Simulation summary

| formula | system | theory | remark | Si 2p core-electron binding energy shift (ΔCEBE), with the average inside the silicon set to zero [eV] | ΔE<sub>B</sub>(Si 2p, initial state) relative to the Si interior mean [eV] | core-hole screening contribution to the Si 2p shift with respect to the average line inside the elemental silicon [eV] |
|---|---|---|---|---|---|---|
| nitrogen-containing SiO<sub>2</sub> on the (110) surface of silicon | Si atom (bonded to 4 Si at 2.36 Å; 8.6 Å into the Si from the interface) in a stack | PBEsol ΔSCF on HSE06 geometries | atoms' shifts narrowly missed their lab check; one small model of the interface; the frozen core made Si's shifts 12% too large in test molecules | 0.01 | 0.01 | 0.00 |